## lanthanum monoantimonide (LaSb) (P4/mmm)
r²SCAN+rVV10 results
total magnetic moment per atom: 0.00 μB per atom

## Mg3Hg12RuSe16 (Cm)
r²SCAN+rVV10 results
total magnetic moment per atom: 0.00 μB per atom

## Ag₆SnO₄(SO₄) (I4₁/amd)
r2SCAN results
total magnetic moment per atom: 0.00 μB per atom

## ThMnSi₂ (Cmcm)
r2SCAN results
total magnetic moment per atom: 0.00 μB per atom

## lanthanum monosilicide (LaSi) (Cmcm)
r2SCAN results
remark: the magnetic order is undecided
total magnetic moment per atom: 0.07 μB per atom

## In₁₅MoSe₁₆S₈ (Cm)
r²SCAN+rVV10 results
remark: the magnetic order is undecided
total magnetic moment per atom: 0.07 μB per atom

## LaNi₃In₆ (Pmmn)
r2SCAN results
total magnetic moment per atom: 0.00 μB per atom

## AgMg₂GaTe₄ (I4̄2m)
HSEsol results
total magnetic moment per atom: 0.00 μB per atom

## Ba8Ca8Mo7TeF56 (P1)
r²SCAN+U results
remark: the magnetic order is undecided
total magnetic moment per atom: 0.28 μB per atom

## SrTi(BO₃)₂ (R3̄)
r2SCAN results
total magnetic moment per atom: 0.00 μB per atom

## Ba₈Sr₈Ti₁₅SnO₄₈ (I4mm)
r²SCANh results
total magnetic moment per atom: 0.00 μB per atom

## Sr4ZrN4 (P-1)
HSE06 results
total magnetic moment per atom: 0.00 μB per atom

## Bi2GeS4 (R-3m)
HSE06+D3 results
total magnetic moment per atom: 0.00 μB per atom

## Sc3In (Pm-3m)
r2SCAN results
total magnetic moment per atom: 0.47 μB per atom
measured: Sc3In (P63/mmc): saturation moment per atom = 0.038 μB (approximate)

## CaRh3 (C2/m)
r2SCAN results
total magnetic moment per atom: 0.00 μB per atom

## CaAl₂Sb₂O₇ (R32)
r2SCAN results
total magnetic moment per atom: 0.00 μB per atom

## Ba₃InAs₃ (Pnma)
r²SCAN+rVV10 results
total magnetic moment per atom: 0.00 μB per atom

## CrCu₃Si₈P₁₂ (P1)
r2SCAN results
total magnetic moment per atom: 0.00 μB per atom

## BaPb₁₅Se₁₆ (Im3̄m)
r²SCAN+rVV10 results
total magnetic moment per atom: 0.00 μB per atom

## La₅In₃Br (P6₃/mcm)
r²SCAN+rVV10 results
total magnetic moment per atom: 0.00 μB per atom

## Mn₂Ge (P6₃/mmc)
r2SCAN results
total magnetic moment per atom: 0.00 μB per atom

## aluminium (Al) (P6₃/mmc)
r2SCAN results
total magnetic moment per atom: 0.00 μB per atom

## strontium dichromate (SrCr₂O₇) (P4₂/nmc)
r2SCAN results
total magnetic moment per atom: 0.00 μB per atom

## Pt₃In₄ (R3̄m)
r2SCAN results
total magnetic moment per atom: 0.00 μB per atom

## HfTa₃Si₂ (Fmm2)
r2SCAN results
total magnetic moment per atom: 0.00 μB per atom

## Ho4Se3 (R-3m)
r²SCAN+rVV10 results
remark: 4f moments left out
total magnetic moment per atom: 0.00 μB per atom

## BaBiO(BO₃) (Pna2₁)
r2SCAN results
total magnetic moment per atom: 0.00 μB per atom

## ordered MgSe₀.₂S₀.₈ (R3̄m)
r2SCAN results
total magnetic moment per atom: 0.00 μB per atom

## ordered HgSe₀.₇₅S₀.₂₅ (Pmn2₁)
r²SCAN+rVV10 results
total magnetic moment per atom: 0.00 μB per atom

## Dy₂NiIr (P2₁/m)
r2SCAN results
remark: 4f moments left out
total magnetic moment per atom: 0.00 μB per atom

## Y₃S₂ (R3̄m)
r2SCAN results
total magnetic moment per atom: 0.23 μB per atom

## Ag8Cd15Ga8SnS32 (P1)
r²SCANh results
total magnetic moment per atom: 0.00 μB per atom